## tungsten carbide (WC) (Cmcm)
HSE06 results
min. optical phonon freq. at Γ (imag. as negative): 104.0 1/cm

## Ga (Cmcm), at 6 GPa
PET-OMat-S (machine-learned potential) results
remark: doubtful: it relaxed to a cell whose proportions differ from the given one's by over 8%
min. optical phonon freq. at Γ (imag. as negative): 72.52 1/cm

## GaAlWO6 (P-31c), on the lattice of InAlWO6
r²SCAN+D3(BJ) results
min. optical phonon freq. at Γ (imag. as negative): -87.54 1/cm
average high-frequency dielectric constant: 4.905
orientationally averaged refractive index in the long-wavelength limit: 2.215
birefringence Δn (n_e − n_o): -0.122

## In2Ga4AlN7 (Imm2)
PET-OMAD-S+D3(BJ) (machine-learned potential) results
min. optical phonon freq. at Γ (imag. as negative): 70.78 1/cm

## Nb4N5 (I4/m), +1.6% biaxial strain in the (001) plane, other dimensions held
r2SCAN results
min. optical phonon freq. at Γ (imag. as negative): 98.93 1/cm

## NiCr (Pmma)
SevenNet-l3i5 (machine-learned potential) results
min. optical phonon freq. at Γ (imag. as negative): 80.58 1/cm

## Sr5OSe4 (I4/mmm), at 1 GPa
HSE06 results
min. optical phonon freq. at Γ (imag. as negative): -136.3 1/cm

## In2Al2SbAs3 (P-4m2)
MACE-MPA-0 (machine-learned potential) results
min. optical phonon freq. at Γ (imag. as negative): 42.87 1/cm